Computed values

compound & symmetry & system & theory & surface energy σ [J/m^2] \\
\hline
HfNb2C3 & P4/nmm & (001) surface & r²SCAN & 1.53 \\